Simulation summary

We ran HSE on O3SnTi [P21/m] (lattice parameters set to PbTiO3 values) and found that its computed lowest direct bandgap is 3.185 eV.
We ran HSE on CaNaP [P4/nmm] and found that its computed band gap is 2.10 eV.
We ran r²SCAN on GaSi3Sr2 [Pmm2] and found that its volume is 23.2 A^3/atom.
When Li2YBiTe4 [P2/m] is calculated with WC, the computed band gap is 1.26 eV.
We ran PBE0 on BaH6Mg2 [P4/mmm] and found that its computed band gap is 4.18 eV.
When CuTeF6 [Fm-3m] is calculated with HSEsol, the computed band gap is 0.00 eV.
We ran r²SCAN on Cu2MgO2S2Sr2 [I4/mmm] and found that its ΔH_f is -1.93 eV atom⁻¹.
We ran HSE on antiperovskite BiMg3N (under 20 GPa) and found that its computed band gap is 1.62 eV.
We ran mTASK on GaAlN2 [I-42d] (-0.75% biaxial strain in the (001) plane) and found that its computed band gap is 4.26 eV.
When cinnabar-phase CdTe (uniaxial strain ε = +1% along [1-100]) is calculated with r²SCAN, the lowest zone-center optical phonon frequency (negative if imaginary) is 18.14 cm⁻¹.
We ran PET-MAD-S 1.6 (machine-learned potential) on LaP2Pd2Sr [P-3m1] and found that its volume is 21.5 A^3/atom.
We ran GGA-PBEsol on AlGa2P2Sb [Cm] (+2% (100) biaxial strain, out-of-plane dimension fixed) and found that its lowest zone-center optical phonon frequency (negative if imaginary) is 73.04 cm⁻¹.
When AlAuTa2 [I4/mmm] is calculated with r²SCAN, the ρ_0λ along c is 19.43 10⁻¹⁶ Ω m².
We ran HSE on CsSSe2V [P-1] and found that its largest local spin magnetic moment μ_spin is 1.153 μB.
When Ag2CaSe4Sn [I-4] is calculated with PET-OMat-S (machine-learned potential), the C44 is 11.41 GPa, the Poisson's ratio (Voigt–Reuss–Hill average) is 0.392, the longitudinal sound speed in the polycrystalline material is 3.268 km s⁻¹, the transverse elastic wave velocity in the polycrystal is 1.378 km s⁻¹ and the θ_D^el is 148.7 K.
When ordered Al1.5In0.5S3 [Cm] (+3% biaxial strain parallel to (001)) is calculated with r²SCAN, the volume is 26.8 A^3/atom.